Computed values

potarite (PdHg) (space group P4/mmm), r2SCAN structure by HSE06 + Boltzmann transport with a constant relaxation time (remark: the same calculation in r2SCAN missed its lab check on Hall coefficients for a constant mean free path) -> ordinary R_H at 295 K (H ∥ a, low-field limit, negative if electron-like) -0.625 ×10⁻¹⁰ m³/C, 295 K low-field ordinary Hall coefficient (B along c, electrons negative, holes positive) 0.981 ×10⁻¹⁰ m³/C, directional mean of the ordinary Hall coefficient for ω_cτ ≪ 1 at 295 K (R_H < 0 for electrons) -0.090 ×10⁻¹⁰ m³/C
ScNi2Si2 (space group I4/mmm) by r2SCAN + Boltzmann transport with electron-phonon scattering (remark: this method missed its lab check on Hall coefficients for a constant mean free path) -> ordinary R_H at 295 K (H ∥ a, low-field limit, negative if electron-like) 1.06 ×10⁻¹⁰ m³/C, 295 K low-field ordinary Hall coefficient (B along c, electrons negative, holes positive) -0.907 ×10⁻¹⁰ m³/C, directional mean of the ordinary Hall coefficient for ω_cτ ≪ 1 at 295 K (R_H < 0 for electrons) 0.405 ×10⁻¹⁰ m³/C, 295 K Hall mobility calculated from directional means (phonon scattering only) 2.5 cm²/(V s)
MgZn2-type KNa2, DFT-r2SCAN optimised crystal structure by PBEsol + Boltzmann transport with a constant relaxation time (remark: the same calculation in r2SCAN missed its lab check on Hall coefficients for a constant mean free path; a lower, magnetic state may exist) -> ordinary R_H at 295 K (H ∥ a, low-field limit, negative if electron-like) -4.05 ×10⁻¹⁰ m³/C, 295 K low-field ordinary Hall coefficient (B along c, electrons negative, holes positive) -2.81 ×10⁻¹⁰ m³/C, directional mean of the ordinary Hall coefficient for ω_cτ ≪ 1 at 295 K (R_H < 0 for electrons) -3.64 ×10⁻¹⁰ m³/C
BaPd2Sb2 (space group P4/nmm), r2SCAN structure by PBEsol + Boltzmann transport with a constant relaxation time (remark: the same calculation in r2SCAN missed its lab check on Hall coefficients for a constant mean free path; so anisotropic that a polycrystal's value can lie far from the mean) -> ordinary R_H at 295 K (H ∥ a, low-field limit, negative if electron-like) 3.52 ×10⁻¹⁰ m³/C, 295 K low-field ordinary Hall coefficient (B along c, electrons negative, holes positive) -1.74 ×10⁻¹⁰ m³/C, directional mean of the ordinary Hall coefficient for ω_cτ ≪ 1 at 295 K (R_H < 0 for electrons) 1.76 ×10⁻¹⁰ m³/C